Calculated properties

An O atom (bonded to 1 In, 1 Ga and 1 Zn; 3.41 Å from the defect) at interstitial H (charge +1; as a hydroxyl; nearest metals Ga at 2.4 Å, Zn at 2.4 Å, Zn at 2.6 Å, Zn at 2.9 Å and Zn at 3.2 Å) in a-InGaZnO<sub>4</sub> model prepared by cooling at 270 K/ps was studied in LAK on r2SCAN geometries (remark: such values missed their lab check; a learned potential made the glass), where its quadrupole coupling C_Q of ¹⁷O equals 4.26 MHz.